DFT results

r2SCAN-L run on BaCaCdPAs (Cmc21) finished: computed band-gap energy = 1.16 eV
PBEsol run on Zr4Ru (R-3m) finished: computed band-gap energy = 0.00 eV